r2SCAN ΔSCF on r2SCAN+rVV10 geometries run on hydroxyl-covered m-HfO2(-111) with terminal OH at 2.3/nm², bridging OH at 2.3/nm² and H2O at 2.3/nm², surface Hf atom (bonded to 6 O, and to N of the adsorbate; 1.9 Å below the adsorbate-free surface's top heavy atom) beside the adsorbed product of the step O-H* + SiH2(NEt2)2 → O-SiH2(NEt2)* + HNEt2, adsorbed at an areal density of 0.76/nm² (remark: its lab check passed, but had no case like this; its calibration, in a metal, may not carry over; the product may have lower forms; less sure for a transition metal in a compound) finished: core-level Hf 4f7/2 binding energy (from the vacuum level of the adsorbate-free surface, calibrated to one measured line) = 21.20 eV